Calculations on an In(101)/rutile-type MgF$_{2}$(110) stack with r²SCAN+rVV10 yield a metal–substrate distance of 2.46 Å.